First-principles data

| Formula | Symmetry | System | measured | Theory | Remark | Result |
|---|---|---|---|---|---|---|
| PbHgSe₂ | R3m | freestanding sheet, N = 3 layers | - | rev-vdW-DF2 | doubtful | work function 6.03 eV |
| PtPdGeSi | P21/m | - | - | PBEsol | - | lattice constant a 5.623 Å; lattice constant b 3.591 Å; lattice constant c 6.089 Å; density 10.86 g/cm³; mean distance to the nearest neighbour 2.445 Å; β of the conventional cell 90.00 ° |
| layered hexagonal aluminum nitride | - | - | AlN (P63mc): density 3.3 g/cm³ (ceramic, AlN > 97%) | r2SCAN | - | lattice constant a 3.292 Å; lattice constant c 4.127 Å; density 3.515 g/cm³; mean distance to the nearest neighbour 1.901 Å; shortest distance between two atoms 1.901 Å |
| Hf4AuZn | C2/m | (100) surface, 11.4 Å film | - | PBEsol | - | mean distance to the nearest neighbour 2.856 Å; distance between the film's outermost nuclei 9.161 Å; shortest distance between two atoms 2.804 Å |
| 4H-carbon | - | - | C (diamond): band gap 5.5 eV (indirect, CVD diamond, EELS) | HSEsol | - | theoretical band gap 5.66 eV |
| t-zirconium dioxide | - | (100) face, 9.0 Å thick | - | PBE+D2 | - | ionization energy 5.12 eV |
| B20 PtAl | - | (001) face, 9.8 Å thick | - | PW91 | - | density of states within about 0.2 eV of the Fermi level 0.288 states/eV per atom |
| In4GaAs2Sb3 | Cm | Pb substituting for In (site 3 of 4), 1 in 12 | - | r2SCAN+rVV10+SOC | doubtful: it includes the strain energy of another functional's geometry | substitution energy 1.08 eV |
| titanium monosilicide (TiSi) | - | thin film exposing the (010) face, thickness ≈ 13 Å, Ta substituted for the outermost Ti | - | PBE | - | work function 3.89 eV |
| Cs₂CaHgF₆ | Fm3̄m | - | - | PBE | - | static permittivity 11.0 |
| Y₂Sc₂InN₅ | C2/m | (100) face, 9.6 Å thick | - | PBE | - | work function 3.08 eV |
| lanthanum tantalate (LaTaO₄) | C2/c | (010) face, 17.1 Å thick | - | PBEsol | - | surface energy 1.17 J/m2 |
| TiNbSi₂ | Immm | (100) face, 3.6 Å thick | - | PBEsol | - | density of states within about 0.2 eV of the Fermi level 1.154 states/eV per atom |
| InGa3O6 | R3 | - | - | PBEsol | - | energy of formation -1.83 eV/atom |
| Zr₂TaC₂N | I4/mmm | substitutional titanium on the zirconium site, on 1 of 10 sublattice sites | - | TPSS | - | density of states within about 0.4 eV of the Fermi level 0.292 states/eV per atom |
| Ni₂CdO₄ | I4₁/a | - | - | HSE06 | - | largest spin moment on one atom 0.883 μB |
| CsInF₃ | Fm3̄m | - | - | LDA | - | energy of formation -2.66 eV/atom |
| ZIS (ZnIn₂S₄) | Fd3̄m | substitutional magnesium on the indium site, x_Mg = 12.5% | - | LDA | - | lattice constant a 10.42 Å; mean distance from the doped site to its 6 nearest neighbours 2.532 Å; change in volume per atom -1.143 % |
| InGa₄AlSb₆ | P3m1 | neutral gallium-site vacancy (site 1 of 4), periodic cell with 36 atoms | - | PBE | - | mean outward shift of the defect site's first shell of neighbours -0.298 Å; largest shift of a host atom 0.348 Å |
| CrMo₃C₂N₂ | P6̄m2 | - | - | PBEsol | - | lowest optical phonon at the zone centre (negative if imaginary) 141.8 cm⁻¹ |
| TaNbP₂ | Pc | - | - | PET-OMat-S (machine-learned potential) | - | shear modulus (Hill average) 112.4 GPa; Young's modulus (Hill average) 283.5 GPa; highest zone-centre vibration of the computed cell 394.8 cm⁻¹; energy of mixing from NbP and TaP in the I41md structure -0.147 meV/atom; Poisson's ratio (Hill average) 0.261; longitudinal speed of sound in a polycrystal 6.321 km/s |
| Nb₂SnPtS₈ | - | freestanding sheet | - | RPBE | - | density of states within about 0.4 eV of the Fermi level 0.441 states/eV per atom |
| Co₂AlSi₂ | P3̄m1 | - | - | PBE | - | energy of formation -0.54 eV/atom |
| HfSn₂Te₅Se | - | freestanding sheet | - | PBEsol | - | energy of formation -0.31 eV/atom |
| Hf₂ZrCN₂ | Imm2 | (010) face, 9.1 Å thick | - | PBEsol | - | mean distance to the nearest neighbour 2.178 Å; distance between the film's outermost nuclei 6.910 Å; shortest distance between two atoms 2.084 Å |
| Pb₄S₂SeTe | R3m | (112̄0) face, 8.8 Å thick | - | r2SCAN | - | ionization energy 4.92 eV |
| PbSi₂Ge₃ | I4̄m2 | - | - | LDA | doubtful | density of states within about 0.2 eV of the Fermi level 0.087 states/eV per atom |
| HgZnSe₂ | P3m1 | (112̄0) face, 8.3 Å thick | - | LAK | - | electron affinity 4.22 eV |
| GaAlNP | P3m1 | (11-20) surface, 5.3 Å film | - | LDA | - | electron affinity 4.66 eV |
| Zr₂N₂ClBr | R3m | freestanding sheet, N = 2 layers | - | LDA | - | theoretical smallest direct gap 1.749 eV |
| molybdenum (Mo) | Im3̄m | (111) face, 8.1 Å thick | work function 4.55 eV (bcc, single crystal, (111) face) | PBEsol | - | work function 4.11 eV |
| BaSrBiCl | P4/mmm | - | - | r2SCAN | - | energy of formation -1.76 eV/atom |